- Ir4ZnAl3 (Im-3m): DFT (r2SCAN) shear modulus 135 GPa, elastic modulus (E) 344 GPa